formula & space group & case & method & remark & result & experiment \\
\hline
Sn$_{2}$TiTe$_{6}$ & P$\bar{3}$m1 & - & optB88-vdW & - & electronic DOS in a window of about ±0.2 eV centered on the Fermi energy 0.537 states/eV per atom & - \\
Zr$_{2}$SrBaO$_{6}$ & P4/mmm & - & r2SCAN & - & calculated band gap E$_{g}$ 3.79 eV & - \\
Li$_{4}$Fe$_{4}$As$_{3}$Bi & P4mm & -2.4% axial strain in the [001] direction & PBEsol & - & lattice parameter a 5.431 Å; c lattice constant 6.071 Å; theoretical density 6.352 g/cc; mean NN distance 2.460 Å; smallest first-neighbour distance of bismuth 2.564 Å; maximum distance from Bi to its first-shell neighbors 2.749 Å & - \\
anatase-type ZrO$_{2}$ & I4$_{1}$/amd & +2% isotropic strain within the (001) plane & r2SCAN & - & E$_{strained}$ − E$_{unstrained}$ 9.383 meV/atom; avg. in-plane stress (+ = tension) 5.221 GPa & - \\
NbRuO$_{4}$ & Cmmm & +1.2% isotropic strain within the (001) plane & PBE & - & magnetic moment 0.17 Bohr magnetons per atom & - \\
BiCuRb$_{2}$Cl$_{6}$ & P4/mmm & - & PET-MAD-S 1.6 (machine-learned potential) & without LO-TO splitting & highest Γ-point phonon frequency 237 cm-1 & - \\
SnInAg$_{9}$Au & Pm & - & MACE-MPA-0 (machine-learned potential) & - & shear modulus (VRH average) 19.42 GPa; modulus of elasticity (Hill average) 53.55 GPa; Poisson's ratio ν$_{H}$ in the Hill approximation 0.379; longitudinal sound velocity v$_{l}$ (polycrystalline) 3.109 km/s; polycrystalline transverse sound velocity 1.373 km/s; Debye characteristic temperature from elastic data 173.4 K & - \\
ZrSiO$_{4}$ & Pmma & - & r2SCAN & - & average electron effective mass 0.95 m₀ & - \\
TaZrAlC$_{3}$ & C2/c & - & PBEsol & doubtful: it includes the strain energy of another functional's geometry & energy relative to the Imm2 ordering 7.283 meV/atom & - \\
Ti$_{2}$ZrHfSi$_{4}$ & Pm & - & PET-OMat-S (machine-learned potential) & without LO-TO splitting & highest Γ-point phonon frequency 414 cm-1 & - \\
Fe$_{2}$BaTe$_{3}$ & Cmcm & - & PET-OMat-S (machine-learned potential) & - & mean atomic volume 29.7 A^3/atom & - \\
HfSiO$_{4}$ & P$\bar{6}$m2 & -1.5% isotropic strain within the (0001) plane & HSE06@PBE & - & calculated band gap E$_{g}$ 6.31 eV & unstrained HfSiO4 (amorphous): band gap 6.0 eV \\
PdPtF$_{8}$ & C2 & - & PBE & doubtful: the k-points may have missed a band edge, or a crossing of bands & average electron effective mass 3.67 m₀ & - \\
LaAgSTe & P21/c & +1.6% biaxial strain in the (010) plane & PBE0@PBE & - & calculated minimum direct band gap 2.194 eV & - \\
Si$_{3}$GeSn$_{2}$ & Imm2 & +1.6% axial strain in the [001] direction & r2SCAN & doubtful: the average over energy may be far from the value at the Fermi level itself, and can even change the other way & electronic DOS in a window of about ±0.2 eV centered on the Fermi energy 0.040 states/eV per atom & - \\
TiHfSrBaO$_{6}$ & Pmmm & [001] axis strained by +1.5%, remaining dimensions unchanged & PBE & doubtful & directional harmonic mean hole mass ⟨1/m$_{h}$*⟩⁻¹ 1.303 m₀ & - \\